First-principles data

| Formula | Symmetry | Theory | Remark | Energy of mixing ΔE_mix (reference states: Ti3GaC and Ti3GaB, both in space group Cmcm) [meV atom⁻¹] |
|---|---|---|---|---|
| BCGa2Ti6 | No. 12 | DFT-LDA | doubtful: it includes the strain energy of another functional's geometry | 3.501 |